DFT results

Compound, Symmetry, Case, Method, Remark, Result
Ba5As2OSe, P4/mmm, -, r2SCAN meta-GGA, -, bulk modulus B_0 40 GPa
antimony oxysulfide, C2/m, -, rev-vdW-DF2, -, "calculated direct gap E_g,dir 1.149 eV"
NdMg2La, Fm-3m, -, DFT-LDA, not the ground state, density of states within about 0.2 eV of the Fermi energy 4.138 states/eV per atom; mean Fermi speed 0.770 10⁵ m/s; near-E_F spin polarization 73.49 %; maximum atom-resolved spin moment 3.382 μ_B
CdHgZnTe3, I4mm, at 1 GPa, r2SCAN meta-GGA, -, density of states within about 0.2 eV of the Fermi energy 0.427 states/eV per atom
ordered PbGe0.75Sn0.25, Cmm2, "+3% biaxial strain in the (100) plane, other dimensions held", r2SCAN meta-GGA, -, density of states within about 0.2 eV of the Fermi energy 0.287 states/eV per atom; direction-averaged in-plane stress σ_ip (positive for tension) 2.261 GPa
LaFe2Si2N, Cmmm, -, r2SCAN meta-GGA, not the ground state, density of states within about 0.4 eV of the Fermi energy 0.604 states/eV per atom; maximum atom-resolved spin moment 2.143 μ_B
Sc4ZrZn5, P4/mmm, -, DFT (PBEsol), -, elastic constant C33 119.5 GPa; elastic constant C44 74.88 GPa; Poisson's ratio (Voigt–Reuss–Hill average) 0.280; polycrystalline longitudinal elastic wave velocity v_l 5.224 km/s; shear sound speed (polycrystalline) 2.890 km/s; Debye temperature (elastic) 366.2 K
TaMo5W3, Imm2, -, PET-OMat-S (machine-learned potential), -, V/N 16.2 Å³ per atom
In4S2Se3Te, Pm, -, HSE06+D3(BJ), -, calculated electronic band gap 0.57 eV
SrFeSn2Ge, I4mm, -, r2SCAN meta-GGA, -, density of states within about 0.2 eV of the Fermi energy 0.563 states/eV per atom; near-E_F spin polarization -43.91 %; Hill shear modulus 23.69 GPa; VRH Young's modulus 62.10 GPa; elastic constant C11 88.83 GPa; elastic constant C12 37.77 GPa
hcp copper, -, -, HSE03, -, density of states within about 0.2 eV of the Fermi energy 0.251 states/eV per atom; mean Fermi speed 12.76 10⁵ m/s
CrFeIr2, Pmmm, +2% biaxial strain in the (001) plane, HSE06 hybrid DFT, "doubtful: the run may have ended in a false, metastable or unconverged electronic or spin state", maximum atom-resolved spin moment 3.478 μ_B
Sr2NiCuP2, P-6m2, -, HSE06 hybrid DFT, -, elastic constant C33 120.7 GPa; elastic constant C44 41.29 GPa; Poisson's ratio (Voigt–Reuss–Hill average) 0.262; polycrystalline longitudinal elastic wave velocity v_l 5.199 km/s; shear sound speed (polycrystalline) 2.953 km/s; Debye temperature (elastic) 358.0 K
Pb3Mg2Se5, R-3m, -1% biaxial strain in the (11-20) plane, MACE-MPA-0 (machine-learned potential), -, elastic strain energy 1.397 meV per atom; direction-averaged in-plane stress σ_ip (positive for tension) -0.864 GPa
potassium ferrate(V), I4/mmm, -, PBEsol+SOC, -, maximum atom-resolved spin moment 2.884 μ_B; magnitude of the largest atomic orbital magnetic moment 0.003 μ_B
Ba2CuInO3S, P4/nmm, -, SCAN+rVV10, doubtful: the cell isn't fully relaxed, "calculated direct gap E_g,dir 0.919 eV"